Simulation summary

| formula | system | functional | remark | Ti character of the CBM [%] | exchange splitting of the conduction band minimum (minority minus majority spin) [eV] |
|---|---|---|---|---|---|
| α-Ga2O3 (R-3c) with Ti on 3.12% of the Ga sites (1.3×10²¹ cm⁻³) | periodic array of neutral dopants, at the undoped r2SCAN lattice, site symmetry 1, no spin-orbit coupling | LAK on r²SCAN geometries | not checked against measurements; another form is close in energy, and other methods may prefer it | 0.6 | 0.006 |